DFT results

At the HSE06+D3 level, diarsenic triselenide (P-3m1, no. 164) ((0001) plane strained biaxially by +2.4%, remaining dimensions unchanged) shows a calculated band gap of 0.8 eV. In experiments on unstrained As2Se3 (amorphous), the optical gap is 1.76 eV (Tauc plot).
At the DFT-HSE06 level, ordered In0.25Ga0.25Al0.5Sb0.75As0.25 (Cm, no. 8) shows a calculated band gap of 1.1 eV.
At the DFT (LDA) level, LiCaAs (P-6m2, no. 187) shows a calculated band gap of 0.2 eV.
At the OFR2 level, TaGe (Fdd2, no. 43) shows a volume of 18 Å³/atom.
At the DFT-PBEsol level, RbK2ScBr6 (R3) shows an elastic constant C33 of 14.64 GPa, an elastic constant C44 of 6.66 GPa, a Poisson's ratio (Hill average) of 0.347, a longitudinal speed of sound in a polycrystal of 2.564 km/s, a transverse speed of sound in a polycrystal of 1.240 km/s and an elastic Debye temperature of 124.7 K.
According to GW (G0W0 from r²SCAN), Pb3Cd2SeTe4 (R-3m, no. 166) has a calculated smallest direct gap of 1.139 eV.
According to vdW-DF3-opt1, ordered NaBeAs0.5P0.5 (C2/m, no. 12) has a formation energy of -0.5 eV/atom.
At the DFT-HSE06 level, FePt2In (P4/mmm, no. 123) (remark: not the ground state) shows a calculated band gap of 0.0 eV.
At the HISS+SOC level, Ta5W3N8 (C2/m) shows a calculated band gap of 0.0 eV.
At the DFT-PBEsol level, RbLiO (F-43m, no. 216) shows an electron effective mass of 0.40 m_e.
According to AM05, ordered In0.4Ga0.6As0.2P0.8 (R3m, no. 160) (remark: doubtful: it includes the strain energy of another functional's geometry) has a formation energy of -0.3 eV/atom.
According to PET-OMat-S (machine-learned potential), NaLiZnSiSe4 (Pc, no. 7) (remark: without LO-TO splitting) has a highest zone-center phonon of 415 cm-1.